beta-chromium phosphate (under biaxial strain of -3% in the (001) plane) was studied in r2SCAN meta-GGA (remark: not the ground state), where its maximum first-shell P–neighbour separation r_max equals 1.562 Å and its relative change in the (001) interplanar spacing equals 2.664 %. Within DFT (PBE), orthorhombic ordered GaP₀.₇₅Sb₀.₂₅ (Amm2) is found to have a maximum first-shell P–neighbour separation r_max of 2.479 Å. Within DFT (PBEsol), monoclinic InGa₅P₃As₃ (Cm) (under biaxial strain of -0.75% in the (001) plane) is found to have a maximum first-shell P–neighbour separation r_max of 2.518 Å and a relative change in the (001) interplanar spacing of 0.560 %. Within DFT (PBE), monoclinic Ga₃P₂N (Cc) (uniaxially strained by -1.6% along [010]) is found to have a maximum first-shell P–neighbour separation r_max of 2.411 Å and a mean ε_trans of 0.385 %. Al3PAs2 (Imm2) (at 3 GPa) was studied in DFT (PBE), where its maximum first-shell P–neighbour separation r_max equals 2.379 Å and its volume change equals -3.754 %. Within DFT (PBEsol), FeNiP2Br2 (Pm) (-2.4% biaxial strain in the (001) plane) is found to have a maximum first-shell P–neighbour separation r_max of 2.219 Å and a relative change in the (001) interplanar spacing of 1.471 %. Within DFT (PBE), orthorhombic TaNbAsP (Imm2) (at 2.5 GPa) is found to have a maximum first-shell P–neighbour separation r_max of 2.560 Å and a volume change of -1.345 %. Within DFT (PBEsol), monoclinic ordered GaP₀.₄As₀.₆ (Cm) (uniaxially strained by +4.5% along [100]) is found to have a maximum first-shell P–neighbour separation r_max of 2.436 Å and a mean ε_trans of -0.797 %.